formula	symmetry	case	theory	remark	result
Ba4SrZr5O15	Cmmm	+2.25% biaxial strain in the (001) plane, other dimensions held	DFT-PBE	-	mean distance to the nearest neighbour 2.306 Å; shortest distance from Zr to its first shell of neighbours 2.108 Å; longest distance from Zr to its first shell of neighbours 2.169 Å
CuInSe2	P-4m2, No. 115	+1% [001] uniaxial strain	DFT-PBE	-	lowest optical phonon at the zone centre (negative if imaginary) 52.76 cm⁻¹
MgZnO2	R-3m, No. 166	uniaxially strained by +2% along [0001], zero transverse strain	DFT-r2SCAN	-	lowest optical phonon at the zone centre (negative if imaginary) 103.4 cm⁻¹; mean electronic relative permittivity 3.795; long-wavelength refractive index (mean over directions) 1.948; birefringence (extraordinary less ordinary index) -0.018
clinopyroxene CaMnGe2O6	-	-	PBE+U	-	net magnetic moment 0.00 μB/atom
Al2S3	R3, No. 146	-	DFT-PBEsol	-	hole mass (harmonic mean over directions) 1.367 m_e
InAlN2	P3m1	-	r²SCAN+D4	without LO-TO splitting	highest zone-center phonon frequency 731 cm-1
MnPS3	C2/m, No. 12	biaxially strained by +2% in the (001) plane	DFT (LDA)	-	volume 19.1 Å³/atom
ScGe2SbTe5	P3m1, No. 156	P = 0.5 GPa	DFT-HSE06	doubtful: the step to a band edge, which was taken from another method's bands, may not hold here	calculated band gap 0.60 eV